Computed values

crystal; system; functional; remark; result
Ga1 N1; Ca_{Ga} defect, charge 0, spin 1/2, about Cs symmetry, nucleus: Ga with 4 N at 1.92 to 1.98 Å, 1.98 Å from the atom with the most spin; PBEsol on HSE06 geometries; -; "nuclear quadrupole coupling constant (NQCC) of gallium-69 16.5 MHz; ∫(ρ↑ − ρ↓) dV over the atom's Voronoi cell 0.000 electrons"
elementary step Ni(CH2CHCH2)2* → Ni(CH2CHCH2)* + CH2CHCH2* on NiSi(111) (Ni/Si termination) precovered with 5.2 Cl per nm²; lateral cell area: 1.16 nm²; optB88-vdW//rev-vdW-DF2; "the same calculation in rev-vdW-DF2 missed its lab check on clean surfaces' barriers; the layer rearranges into a higher form than its reference, and a lower one may exist; the search may have missed a lower arrangement of the layer; it binds differently on the clean surface"; difference in gas-referenced transition-state energy between the covered and clean surfaces (covered − clean) 0.98 eV